DFT results

- (211)-oriented Cs8PdI6 surface (I4/mmm): r2SCAN+rVV10 surface formation energy 0.22 J/m2